DFT results

crystal  system  functional  remark  Voronoi spin population of the atom [electrons]
germanium  substitutional cadmium, at the measured lattice, charge 0, spin 1, about C3v symmetry, nucleus: Ge with 4 Ge at 2.44 to 2.45 Å, 3.93 Å from the atom with the most spin, mean of 3 alike  r2SCAN on HSE06 geometries  probably depends on the cell's size; sensitive to the k-mesh  0.022